| formula | space group | case | method | remark | result |
|---|---|---|---|---|---|
| TiV3C2Ge2 | P3m1 | neutral V vacancy (site 3 of 3), 32-atom cell, from the pure elements | vdW-DF3-opt1 | doubtful: it includes the strain energy of another functional's geometry | formation energy 3.36 eV |
| Mg₃Y₃PdCu₂ | #189 | - | DFT-r2SCAN | - | formation energy -0.37 eV/atom |
| NiAs-type TiSe | P63/mmc | Sn substituting for Ti, 1 in 18 | DFT-HSE06 | - | substitution energy 4.16 eV |
| (11-20)-oriented InSiO₃ surface | #162 | d_slab = 9.5 Å | DFT (LDA) | doubtful: it includes the strain energy of another functional's geometry | surface energy 1.26 J/m2 |